DFT results

Calculations on Co at the Al position in AlN (charge state -1, 3 unpaired electrons, free-carrier scattering neglected, defect concentration 1 × 10²⁰ cm⁻³, directionally averaged) with HSE06 (partly with r2SCAN force constants) + T-matrix and Boltzmann transport (remark: the same calculation in r2SCAN missed its lab check on dopants that give free carriers; the defect's scattering is probably a little low; leaves out scattering by the defect's spin or reorientation) yield a k<sub>L</sub> (T = 300 K, boundary scattering length 20 nm) of 29.1 W m⁻¹ K⁻¹, a k<sub>L</sub> (T = 300 K, boundary scattering length 100 nm) of 60.7 W m⁻¹ K⁻¹ and a k<sub>L</sub> (T = 300 K, boundary scattering length 1000 nm) of 103 W m⁻¹ K⁻¹.

With HSE06, we obtain for N on O's site in monoclinic HfO2 in P21/c (in its lowest form at each charge) (remark: not checked against measurements) a trace of the relaxation volume tensor for q = +2, E<sub>F</sub> at the VBM of 3.2 Å3 and a relaxation volume at charge +2, Fermi level at the bottom of the conduction band of 3.4 Å3.

With r2SCAN+rVV10, we obtain for the etch step (*O)3Si(CH3) + HF(g) + HF(g) → (*O)3SiF + CH4(g) + HF(g) (HF replacing CH3, with a second HF as the proton's relay) on amorphous SiO2 with 4.1 Si-CH3 per nm² (at the Si that starts bonded to O at 1.61, O at 1.64, O at 1.66 and C at 1.84 Å, whose 1.84 Å bond breaks, 1.45 nm² cell) (remark: may include the release of crowding strain; one patch of a glass that a learned potential made; one site of one small amorphous model) an equilibrium length of the product's new Si-F bond of 1.58 angstrom.

Calculations on CHF<sub>3</sub> adsorbate on a hydroxylated TiO<sub>2</sub>(001) anatase surface with a terminal OH coverage of 4.7 per nm² (molecular adsorption, coverage 0.78 nm⁻²) with r2SCAN+rVV10 (remark: the real surface's reconstruction is left out) yield a closest nonbonded contact between adsorbate F and surface Ti of 3.17 angstrom, a largest adsorption-induced change in C-F bond length of 0.018 angstrom and a largest adsorption-induced change in C-H bond length of -0.002 angstrom.

With rev-vdW-DF2//r2SCAN+rVV10, we obtain for the reaction Hf(MeCp)2Me(OMe) → C14H19HfO* + H* (by C-H scission; Hf(MeCp)2Me(OMe) = methoxo(methyl)bis(methylcyclopentadienyl)hafnium) at a full inhibitor layer of (dimethylamino)trimethylsilane (bound by SiMe3(NMe2) → SiC5H14N* + ½ H2; 1.9 per nm²) on bare (0001) face of ruthenium (surface cell area 1.57 nm²) (remark: not checked against measurements; an unconfirmed saddle; the inhibitors move aside, over an unknown barrier) an E<sub>TS</sub> − E(separated reactants) of 0.41 eV, an activation barrier from the adsorbed state of 0.98 eV and an E<sub>TS</sub>(inhibited) − E<sub>TS</sub>(uninhibited), each at its best site of 2.14 eV.

With ωB97M-V//ωB97X-D3(BJ), we obtain for the reaction LaO(g) + e⁻ → La⁺(g) + O⁻(g) + e⁻ (remark: not checked against measurements; unsure, as CCSD(T) disagrees; an atom's spin-orbit lowering may be too small) a thermodynamic threshold (T = 0 K) of 11.75 eV.

Calculations on fcc Ir Σ11 (113)[1-10] symmetric tilt grain boundary containing F solute (A = 0.86 nm² per solute) with r²SCAN (remark: this method missed its lab check) yield a segregation energy at the most stable site, relative to a substitutional site in bulk Ir (negative = favorable segregation) of -1.23 eV.

With r2SCAN+rVV10, we obtain for the band of the Si-H stretch of SiH bonded to three Si (2 modes per cell) at the reacting site after the step Si-H* + RuCp2 → Si-Ru(C5H5)* + CpH on H–Si(100)(2×1) with one Si–H bond per dimer atom (1.2 nm² surface cell) (remark: the product may have lower forms) a harmonic vibrational frequency (intensity-weighted average) of 2137 1/cm, a 0→1 transition wavenumber (Morse oscillator estimate) of 2057 1/cm and a harmonic frequency ω of the deuterated analog (D for H) of 1537 1/cm.